First-principles data

Q: What does OFR2 give for O substituting for N (next to 6 Ti) in Ti2V2AlN3 in P63/mmc (5.56% O)?
A: The electronic density of states near the Fermi level (within about 0.4 eV) is 0.547 states/eV per atom.

Q: What does HISS give for neutral Ca on the W site in calcium tungsten boride (CaW2B6) in Immm, no. 71 (27-atom cell)?
A: The electronic density of states near the Fermi level (within about 0.4 eV) is 0.179 states/eV per atom.